crystal & symmetry & method & remark & hole mass (harmonic mean over directions) [m_e] \\
\hline
MgCuF4 & P21/c & r2SCAN & doubtful & 6.859 \\